Simulation summary

Formula  Space group  Case  Method  Remark  Result
Ag₇Au  Fm-3m, cubic  -  AM05  -  density of states N(E) averaged over approximately EF ± 0.4 eV 0.268 states/eV per atom
CrPt7  Fm-3m  Mn substituting for Cr, 1 in 4  HSE06  -  density of states N(E) averaged over approximately EF ± 0.4 eV 0.644 states/eV per atom; spin polarization near EF -18.78 %; total spin moment per cell 26.47 Bohr magnetons; highest spin magnetic moment among all atomic sites 4.454 Bohr magnetons
Sr4Pd5Zn3  P-6m2  In substituting for Zn (site 2 of 2), 1 in 9  PBEsol  -  density of states N(E) averaged over approximately EF ± 0.4 eV 0.402 states/eV per atom
Co₄ScSb₂  P4₂/mnm, tetragonal  -  r²SCAN  -  density of states N(E) averaged over approximately EF ± 0.4 eV 0.648 states/eV per atom; spin polarization near EF -52.73 %; highest spin magnetic moment among all atomic sites 1.641 Bohr magnetons
CaCu2O3  Pmmn  -  PBEsol  -  density of states N(E) averaged over approximately EF ± 0.4 eV 0.281 states/eV per atom
Pt2Al3  P-3m1  Nb substituting for Al (6-fold site), 1 in 18  r2SCAN-L  -  density of states N(E) averaged over approximately EF ± 0.4 eV 0.269 states/eV per atom
Mn3InGaAl  Pm  -  PBEsol  -  density of states N(E) averaged over approximately EF ± 0.4 eV 0.583 states/eV per atom; spin polarization near EF -35.83 %; highest spin magnetic moment among all atomic sites 2.587 Bohr magnetons; mixing energy relative to Mn₃Ga₂Al and Mn₃In₂Al in the Cmmm structure 22.28 meV per atom
Ag₁₂Pt₃Ga  Im-3m, cubic  -  r²SCAN  -  density of states N(E) averaged over approximately EF ± 0.4 eV 0.259 states/eV per atom; mixing energy relative to PtAg₃ and GaAg₃ in the Pm-3m structure -14.78 meV per atom
Nb₃TiC₂N₂  I4/mmm, tetragonal  -  HSE06  -  density of states N(E) averaged over approximately EF ± 0.4 eV 0.331 states/eV per atom
MoNb₄Si₃  C2/c, monoclinic  -  N12  -  density of states N(E) averaged over approximately EF ± 0.4 eV 0.606 states/eV per atom
NbPtCu4  F-43m  -  AM05  doubtful: the average over energy may be far from the value at the Fermi level itself, and can even change the other way  density of states N(E) averaged over approximately EF ± 0.4 eV 0.489 states/eV per atom
Nb2GaN  P63/mmc  Zn substituting for Ga, 25% Zn  optB86b-vdW  -  density of states N(E) averaged over approximately EF ± 0.4 eV 0.503 states/eV per atom